Calculated properties

ordered Si0.5Ge0.5 [R-3m], same cell size and shape as SiSn by DFT (PBE) (remark: doubtful) -> N(E) within ~0.2 eV of EF 0.052 states/eV per atom
MoSe5Te3W3 [P3m1] by HSE06@PBE -> calculated band gap 1.10 eV
ordered Sn0.25Ge0.375Si0.375 [P3m1] by DFT (LDA) -> calculated band gap 0.00 eV
Mg2O6SiTi [R3] by DFT (LDA) -> me* 2.04 m₀
Ba2AgSb [Fm-3m], +3% biaxial strain in the (001) plane by TPSS -> frequency of the lowest Γ-point optical mode (negative values denote imaginary frequencies) 49.50 cm^-1
ZrSiTe [P4/nmm], -3% uniaxial strain along [110] by DFT (LDA) (remark: doubtful) -> total energy per atom referenced to zero strain 12.50 meV atom⁻¹
hafnium tungsten carbide Hf3WC4 [R-3m] by SevenNet-0 (machine-learned potential) -> compression modulus 273 GPa
platinum palladium silicide PtPdSi [P3m1] by MACE-MPA-0 (machine-learned potential) -> formation energy from the elements -0.63 eV per atom
zirconium tungsten carbide ZrW3C4 [R-3m] by SevenNet-l3i5 (machine-learned potential) -> C44 78.58 GPa, Poisson's ratio (Voigt–Reuss–Hill average) 0.406, polycrystalline longitudinal elastic wave velocity vl 5.464 km/s, isotropic aggregate VS 2.173 km/s, Debye temperature from elastic constants 328.9 K
H2SeSi [P4/mmm] by DFT (PBE) -> frequency of the lowest Γ-point optical mode (negative values denote imaginary frequencies) -31.85 cm^-1
C6Si5Sn [P3m1], -3.6% biaxial strain parallel to (10-10), zero out-of-plane strain by MACE-MPA-0 (machine-learned potential) -> total energy per atom referenced to zero strain 49.79 meV atom⁻¹, average in-plane normal stress (+ tensile, − compressive) -21.09 GPa
vacancy-ordered double perovskite Cs2I6Pd, under uniaxial strain of +2% in the [110] direction by r2SCAN+D3(BJ) -> frequency of the lowest Γ-point optical mode (negative values denote imaginary frequencies) 17.95 cm^-1
MoOBr [F-43m] by DFT (PBE) (remark: not the ground state) -> net magnetic moment μ 0.99 μ_B/atom
scandium indium gallium oxide ScInGa2O6 [R3] by DFT (PBEsol) -> unit-cell parameter a 5.212 angstrom, c 13.76 angstrom, density 6.080 g cm⁻³, mean distance to the closest neighbouring atom 1.967 angstrom
GeSeTh [I4/mmm], under uniaxial strain of -2.4% in the [100] direction by PET-OMat-S (machine-learned potential) -> mean atomic volume 24.1 Å³/atom
intermetallic Nb3IrNi2 [Pmma] by DFT (PBE) -> maximum atom-resolved spin moment 0.000 Bohr magnetons
ordered NiGe0.25Si0.75 [R3] by PET-OMat-S (machine-learned potential) (remark: without LO-TO splitting) -> highest optical phonon frequency at Γ 358 cm^-1
tungsten sulfide WS3 [P4/nmm] by PET-MAD-S 1.6 (machine-learned potential) -> mean atomic volume 28.3 Å³/atom
GaKOSe [Pmm2] by PW91 (remark: doubtful: it includes the strain energy of another functional's geometry) -> formation energy from the elements -1.17 eV per atom
indium sulfide InS, atomically thin sheet by rev-vdW-DF2 -> frequency of the lowest Γ-point optical mode (negative values denote imaginary frequencies) 46.28 cm^-1
zinc tin nitride ZnSnN2 [P-6m2] by PBE+D3(BJ) -> density 5.928 g cm⁻³, mean distance to the closest neighbouring atom 1.994 angstrom, unit-cell parameter a 3.453 angstrom, c 5.753 angstrom, mean distance between the tin site and the 3 closest atoms 1.994 angstrom
magnesium zinc oxide MgZn5O6 [Cm], (001) biaxial strain, ε = -1.5% by DFT (PBE) -> unit-cell parameter a 11.81 angstrom, lattice parameter b 3.245 angstrom, c 7.878 angstrom, density 5.074 g cm⁻³, mean distance to the closest neighbouring atom 1.988 angstrom, minimum first-shell distance around O 1.970 angstrom
barium niobium tin oxide Ba2NbSnO6 [P4/mmm] by DFT (PBE) -> formation energy from the elements -2.45 eV per atom
sodium bismuth titanium oxide NaBiTi2O6 [R3], 4 GPa by DFT (LDA) -> mean atomic volume 11.0 Å³/atom